First-principles data

Calculations on AuIrNi$_6$ in P4/mmm, no. 123 (on the lattice of IrNi6Cu) with PBEsol+DMFT yield a largest lasting moment of a d shell in the paramagnet of 0.301 μB, a largest instantaneous moment of a d shell of 1.048 μB and a mass enhancement of the quasiparticles of 1.705.

Calculations on Cd2ZnS2Se in P3m1 (at 6 GPa) with WC yield a hole mass (harmonic mean over directions) of 0.259 m_e.

With PBEsol+DMFT, we obtain for CoNi$_9$Sn$_2$ in P4/mmm, no. 123 a largest lasting moment of a d shell in the paramagnet of 1.508 μB and a largest instantaneous moment of a d shell of 1.834 μB.

Calculations on GeI$_4$Mn in C2/m, no. 12 with r²SCANh yield a largest spin moment on one atom of 4.681 μB.

Calculations on 6H-SiC in P63mc (+0.75% shear strain between [1-100] and [11-20]) with SCAN (remark: doubtful) yield an electron effective mass of 0.52 m_e. Measurements on unstrained SiC (6H, P63mc) find an electron mass of 0.61 m_e.

With r²SCAN+D3(BJ), we obtain for GaIn$_7$S$_4$Se$_4$ in P3m1, no. 156 (+1.5% biaxial strain in the (0001) plane) an electron effective mass of 0.17 m_e.

Calculations on CaLa$_2$O$_6$Rh in R$\bar{3}$, no. 148 with MACE-MPA-0 (machine-learned potential) yield a volume of 14 Å³/atom.

With PBEsol, we obtain for TiWCo9Cu in R3m (+1.5% uniaxial strain along [1-100]) a volume of 11 Å³/atom.